Computed values

| crystal | system | theory | remark | summed infrared intensity of their stretches (after the step, field normal to the surface) [km/mol] |
|---|---|---|---|---|
| Si(100)-(2×1)-H phase with all dimers doubly occupied as H–Si–Si–H | cell's unreacted Si-H bonds (6, held in place) around the step Si-H* + HfBr4 → Si-HfBr3* + HBr, 1.2 nm² cell | PBEsol Born charges | not checked against measurements; the product may have lower forms; rough, from few k-points | 42 |
| amorphous SiO<sub>2</sub> with 4.1 OH/nm² | cell's unreacted O-H bonds (2, held in place) around the step O-H* + O-SiMe2(NMe2)* → (O)2SiMe2* + HNMe2 (earlier: SiMe2(NMe2)2 binds at O-H and loses NMe2 as HNMe2), 1.5 nm² cell | PBEsol Born charges | not checked against measurements; one small patch, and a learned potential made the glass; the product may have lower forms; rough, from few k-points | 37 |
| Ge(100)-2×1 saturated with one OH and one H per dimer (OH groups aligned on one side of the row) | cell's unreacted O-H bonds (1, held in place) around the step O-H* + MoO2Cl2 → O-MoO2Cl* + HCl, 1.3 nm² cell | PBEsol Born charges | not checked against measurements; the product may have lower forms; rough, from few k-points | 5 |